## Mg3CdTe4 (P-43m), Si on Te's site, an ordered alloy
DD-RSH-CAM results
zero-phonon line (ZPL) for hole capture at q = -1: 1.72 eV
E_rel (h⁺ capture at q = -1): 0.48 eV
avg. phonon energy (h⁺ capture at q = -1): 25 meV
HR factor S, lower limit (h⁺ capture, charge state -1): 19.2
classical nonradiative hole-trapping barrier (defect charge -1 before capture): 0.79 eV
PL band maximum ħω_max for radiative capture of a VBM hole in charge state -1: 1.23 eV

## MgZnSe2 (P-4m2), As on Mg's site, an ordered alloy
DD-RSH-CAM results
zero-phonon line (ZPL) for hole capture at q = 0: 2.38 eV
E_rel (h⁺ capture at q = 0): 1.04 eV
avg. phonon energy (h⁺ capture at q = 0): 16 meV
HR factor S, lower limit (h⁺ capture, charge state 0): 65.1
classical nonradiative hole-trapping barrier (defect charge 0 before capture): 0.43 eV
PL band maximum ħω_max for radiative capture of a VBM hole in charge state 0: 1.34 eV

## cubic La2O3 (Ia-3), B on O's site
DD-RSH-CAM results
remark: an unsure finite-size correction
zero-phonon line (ZPL) for hole capture at q = +4: 3.38 eV
E_rel (h⁺ capture at q = +4): 0.76 eV
avg. phonon energy (h⁺ capture at q = +4): 51 meV
HR factor S, lower limit (h⁺ capture, charge state +4): 14.9
classical nonradiative hole-trapping barrier (defect charge +4 before capture): 2.26 eV
PL band maximum ħω_max for radiative capture of a VBM hole in charge state +4: 2.62 eV

## zinc-blende ZnS, Sc on the Zn site
DD-RSH-CAM results
remark: this method missed its lab check on levels
zero-phonon line (ZPL) for hole capture at q = 0: 3.59 eV
E_rel (h⁺ capture at q = 0): 0.35 eV
avg. phonon energy (h⁺ capture at q = 0): 38 meV
HR factor S, lower limit (h⁺ capture, charge state 0): 9.3
classical nonradiative hole-trapping barrier (defect charge 0 before capture): 7.47 eV
PL band maximum ħω_max for radiative capture of a VBM hole in charge state 0: 3.24 eV

## cubic ordered Ga₀.₂₅Al₀.₇₅P (P-43m), Rh on the Al site, alloy with ordered site occupancies
HSE06 results
zero-phonon line (ZPL) for hole capture at q = -1: 1.23 eV
E_rel (h⁺ capture at q = -1): 0.21 eV
avg. phonon energy (h⁺ capture at q = -1): 34 meV
HR factor S, lower limit (h⁺ capture, charge state -1): 6.2
classical nonradiative hole-trapping barrier (defect charge -1 before capture): 1.22 eV
PL band maximum ħω_max for radiative capture of a VBM hole in charge state -1: 1.02 eV

## cubic scandia (Ia-3), Ta on the Sc site, Wyckoff 24d, CN = 6 (O), d_avg = 2.12 Å
r²SCAN with HSE06 band edges results
remark: a charge may not be stable
zero-phonon line (ZPL) for hole capture at q = +1: 4.53 eV
E_rel (h⁺ capture at q = +1): 0.86 eV
avg. phonon energy (h⁺ capture at q = +1): 81 meV
HR factor S, lower limit (h⁺ capture, charge state +1): 10.6
classical nonradiative hole-trapping barrier (defect charge +1 before capture): 3.92 eV
300 K emission peak width (FWHM) for capture of a VBM hole by the +1 charge state: 0.65 eV

## triclinic ordered GeSe₀.₇₅S₀.₂₅ (P-1), interstitial W atom, alloy with ordered site occupancies
DD-RSH-CAM results
remark: a lower state may be missing; a charge may not be stable; this method missed its lab check on levels
zero-phonon line for electron capture in charge state +1: 0.73 eV

## MgZn3Se4 (P-43m), Ti on Zn's site, an ordered alloy
HSE06 results
remark: this method missed its lab check on levels
zero-phonon line (ZPL) for hole capture at q = 0: 1.59 eV
E_rel (h⁺ capture at q = 0): 0.35 eV
avg. phonon energy (h⁺ capture at q = 0): 27 meV
HR factor S, lower limit (h⁺ capture, charge state 0): 13.2
classical nonradiative hole-trapping barrier (defect charge 0 before capture): 1.10 eV
PL band maximum ħω_max for radiative capture of a VBM hole in charge state 0: 1.24 eV